Calculated properties

Q: What does HSE give for Rb2AuI4 in No. 65?
A: The calculated smallest direct band-gap energy Eg,dir is 0.75 eV.

Q: What does HSE give for Lu6WO12 in No. 148?
A: The calculated smallest direct band-gap energy Eg,dir is 4.37 eV.

As measured, CsNO3 (α) has a density of 3.685 g/cm³ (293 K).
Q: What does HSE06+D3 give for CsNO3 in Pmmn?
A: The calculated smallest direct band-gap energy Eg,dir is 5.31 eV, the volumetric mass density is 3.72 g/cm^3 and the signed distance to the hull of all other phases (positive above) is 5 meV per atom.

Q: What does HSE give for neodymium oxysulfide in No. 164 (remark: 4f levels left out)?
A: The calculated smallest direct band-gap energy Eg,dir is 4.48 eV.